| Compound | Symmetry | System | expt. | Method | Remark | Result |
|---|---|---|---|---|---|---|
| Si dangling bond with two Si and one O back bonds near the Si(001)/Al2O3 interface | - | 0.6 Å into the Si from interface 1, the upper (001) face of Si against Al2O3, total charge 0, reaction: Si-H + H2O → Si-OH + H2 | - | HISS | one path at one site in one model; not checked against measurements | E(initial) w.r.t. isolated passivated site (q = 0) + gas-phase H2O -0.13 eV; relative energy of the transition structure (zero: neutral passivated defect alone + gaseous H2O) 1.29 eV; ΔE of the final state (reference: passivated site alone at q = 0 and free H2O) -0.05 eV |
| single Nb atom on unsupported graphene with a six-carbon hole (one ring) functionalized with H, one per rim atom on all 6 rim atoms | - | at the transition state for passing through | - | r2SCAN+rVV10 | the highest hop lies on one face, not in the crossing | E_def of the sheet 2.82 eV |
| H2 on H/Mo(110) at an H precoverage of 8.0 atoms/nm² | - | 1.12 nm² cell | - | rev-vdW-DF2 | this method missed its lab check on clean surfaces; it may split as it lands | binding energy to the surface (negative if bound) -0.31 eV; ΔE_ads relative to the clean surface (positive = weaker adsorption) 0.09 eV |
| amorphous phase of In-Ga-Zn-O with 2:1:3 cation stoichiometry | - | O atom (bonded to 1 In and 2 Ga at 1.84 to 2.20 Å), defect-free, quenched sample 1 | - | HSE06 on r2SCAN geometries | such values missed their lab check; a learned potential made the glass | ¹⁷O quadrupolar coupling constant C_Q 4.03 MHz |
| β-Si3N4(0001) with 6.0 NH2 and 6.0 NH per nm² | - | N atom (in Cl4H5HfN3Ta; bonded to 2 H, Ta and Hf) of the adsorbed product of the step Hf-N-H* + TaCl5 → Hf-N-TaCl4* + HCl (earlier: HfCl4 binds at N-H and loses Cl as HCl, then NH3 replaces the grafted group's Cl with NH2, releasing HCl (three times)), coverage 0.67 per nm² | - | PBEsol ΔSCF on r2SCAN+rVV10 geometries | its lab check passed, but had no case like this; the product may have lower forms | N 1s core-level binding energy (CLBE, from the surface's pre-adsorption vacuum level, aligned to one measured peak) 401.73 eV; nitrogen 1s core-electron binding energy shift (ΔCEBE) from the same level in the substrate 1.18 eV |
| gaseous BMe(NMe2)2 | - | name: bis(dimethylamino)(methyl)borane | - | binary-encounter-Bethe (BEB) theory on Hartree-Fock orbitals with an ωB97M-V threshold | not checked against measurements | electron-impact total ionization cross section (TICS) at 8 eV 0.0527 Å²; electron-impact total ionization cross section (TICS) at 10 eV 0.460 Å²; electron-impact total ionization cross section (TICS) at 12 eV 1.02 Å²; electron-impact total ionization cross section (TICS) at 15 eV 2.38 Å²; electron-impact total ionization cross section (TICS) at 20 eV 6.60 Å²; electron-impact total ionization cross section (TICS) at 30 eV 13.2 Å² |
| Nb | Im-3m | - | a = 3.3 Å (293 K, X-ray diffraction) | r2SCAN | - | lattice parameter a 3.304 Å |
| V_Ti at the Si/Ti-terminated C49 TiSi2(001) surface | - | ideal cut | - | PBEsol | the same calculation in r2SCAN missed its lab check on pure metals' adatoms; a lower path may exist; a lower form of the defect may exist; may not be converged with the cell's size; this ideal face wouldn't be stable in equilibrium | activation energy for diffusion along [100] (formation + migration), stoichiometric crystal at 300 °C 3.35 eV |